| formula | symmetry | system | functional | remark | result |
|---|---|---|---|---|---|
| Nb2AlSb3 | P-4m2 | - | phonons alone in r2SCAN, at 300 K | - | electronic mean free path ℓ at room temperature 16.3 nm |
| AgPb2InS4 | P2/m | - | r²SCAN | - | ΔEf -0.53 eV atom⁻¹ |
| beta-AgI₃O₈ | - | - | r2SCAN+rVV10 | - | density ρ 5.47 g/cm³; energy relative to competing phases 4 meV/atom; crystal binding energy relative to isolated atoms 2.85 eV atom⁻¹ |
| hexagonal C1 Ga1 Sc2 | No. 194 | - | r2SCAN+rVV10 | - | ΔEf -0.64 eV atom⁻¹ |
| YHO | P-43m | - | r²SCAN | - | ΔEf -2.46 eV atom⁻¹ |
| RbKPtTe2 | Imm2 | - | r²SCAN | - | electronic contribution to the dielectric constant from r2SCAN 6.30 |
| Ba4Mo8N17 | P312 | wavelength: 555, thickness: 200 | GGA-PBEsol | - | yellowness (b*) -5; metric chroma (C*) 9; planar-surface αs 65 %; visible light transmittance of a film 200 nm thick 3 %; spectral width of the hyperbolic region 0.00 eV; 555 nm reflectivity contrast between light polarizations 3 points |
| rhombohedral Ba1 Na4 Sb2 | No. 166 | - | r2SCAN+rVV10 with independent particles and r2SCAN+rVV10's gap | - | high-frequency dielectric constant ε∞ in the independent-particle approximation 8.38; spread of the absorption onset energy E_onset between polarisations 0.09 eV |
| orthorhombic Ge1 Na2 O3 | No. 36 | - | r²SCAN | without LO-TO splitting | highest-frequency Γ mode without LO–TO splitting 792 1/cm |
| orthorhombic B3 O6 Y1 | No. 29 | - | r2SCAN+rVV10 | - | frequency of the lowest-lying optical mode 59 1/cm; highest phonon frequency at Γ with the non-analytical term correction 1337 1/cm; total width of the hyperbolic bands 662 1/cm; lowest polar phonon frequency 113 1/cm |
| LiAs | P21/c | - | evGW0 from r2SCAN | - | evGW0 direct band gap 1.50 eV |
| rhombohedral Br1 Nb1 S1 | No. 160 | - | r2SCAN+D4 | - | ΔEf -1.18 eV atom⁻¹ |
| rhombohedral Ga1 O4 Sc1 Zn1 | No. 160 | - | r2SCAN+rVV10 | - | density ρ 5.18 g/cm³; energy relative to competing phases 39 meV/atom; crystal binding energy relative to isolated atoms 5.54 eV atom⁻¹ |
| monoclinic Nb1 O5 P1 | No. 11 | - | a learned potential, harmonic, on a structure that the potential relaxed and DFT didn't | - | lowest zone-center optical phonon frequency (MLIP, imaginary shown as negative) -191 1/cm; highest Γ-point phonon frequency without LO-TO splitting (machine-learning potential) 1287 1/cm; minimum phonon frequency over cell-doubling q-points with a machine-learned interatomic potential (negative values denote imaginary frequencies) -191 1/cm; largest imaginary phonon frequency from a machine-learning potential (given as negative, 0 if none) -191 1/cm; highest phonon wavenumber calculated with a machine-learning force field 1318 1/cm |
| hexagonal As2 Ge1 Hf3 Mo3 | No. 189 | - | GGA-PBEsol | - | average volume per atom 16.6 Å³ per atom |
| orthorhombic Cd1 In2 Te2 | No. 36 | - | r2SCAN+rVV10 | - | net magnetization 0.00 μB/atom |